Computed values

Crystal & Space group & Case & Theory & Computed band gap E$_g$ [eV] \\
\hline
trigonal strontium cerate (SrCeO$_3$) & P3m1, no. 156 & - & SCAN & 2.1 \\
trigonal WSiC$_2$ & P3m1, no. 156 & biaxially strained by -3.6% in the (0001) plane & r2SCAN & 0.0 \\
orthorhombic MgZn$_5$O$_6$ & C222, no. 21 & +3% axial strain in the [001] direction & r²SCAN+rVV10 & 1.5 \\
monoclinic Fe$_3$CoNi$_8$ & P2/m, no. 10 & +2.25% axial strain in the [001] direction & LDA & 0.0 \\